Simulation summary

[PBEsol] HfTaSi2 (space group R-3m), -2% uniaxial strain along [11-20]: lattice parameter a = 3.663 Å, c = 18.28 Å, mass per unit volume = 9.883 g/cm^3, average nearest-neighbour interatomic distance = 2.574 Å, min. Hf–1NN distance = 2.631 Å, longest Hf–X distance (X = first-shell neighbor) = 2.636 Å
[r²SCAN] TiGeO4 (space group F-43m), at 3 GPa: lattice parameter a = 8.090 Å, mass per unit volume = 2.314 g/cm^3, min. Ti–1NN distance = 1.783 Å, longest Ti–X distance (X = first-shell neighbor) = 1.783 Å, volumetric strain = -2.628 %
[PBE] In2Al2BN5 (space group R3m), at 3 GPa: lattice parameter a = 3.181 Å, c = 39.63 Å, mass per unit volume = 5.227 g/cm^3, average nearest-neighbour interatomic distance = 1.835 Å, min. N–1NN distance = 1.470 Å, longest N–X distance (X = first-shell neighbor) = 2.150 Å
[PBE] La2FeAlO6 (space group P4/mmm), at 5 GPa: lattice parameter a = 3.787 Å, c = 7.645 Å, mass per unit volume = 6.915 g/cm^3, average nearest-neighbour interatomic distance = 2.046 Å, min. Al–1NN distance = 1.879 Å, longest Al–X distance (X = first-shell neighbor) = 1.894 Å